- Ta3Ni2 in I4/mmm, (110) surface, 8.9 Å film: GGA-PBEsol WF 4.7 eV
- Ruddlesden-Popper Sr3Fe2O6 in I4/mmm: HSE06 hybrid DFT (remark: not the ground state) maximum spin magnetic moment on a single atom 3.996 μ_B
- Ca$_{2}$TeF$_{2}$ in I4/mmm, no. 139, $\mathrm{La_{Ca}}$ center, 1 in 10: r2SCAN meta-GGA substitution energy E$_{sub}$ 0.9 eV
- Ga$_{8}$Te$_{5}$Se$_{2}$S in Pm, no. 6: evGW@r2SCAN computed bandgap energy 1.5 eV
- AlN in P4$_{2}$/mnm, no. 136, $\mathrm{Ga_{Al}}$ center, 1 in 32: HSE06 hybrid DFT lattice constant a 5.287 Å, lattice parameter c 3.100 Å, average distance from the dopant site to its 4 nearest neighbors 1.940 Å, relative variation of the volume per atom 0.312 %
- KLiCu2Br4 in I222, (001) surface, 4.2 Å film: HSE12s computed bandgap energy 4.4 eV
- MnFe$_{2}$Co$_{8}$Ni(010) surface in Cmm2, no. 35, 5.2 Å film: HSE06 hybrid DFT computed bandgap energy 0.0 eV
- Hf2InN in R3m, neutral N interstitial, 28-atom cell: GGA-PBEsol mean density of states in a window of roughly ±0.4 eV centred on E$_{F}$ 0.388 states/eV per atom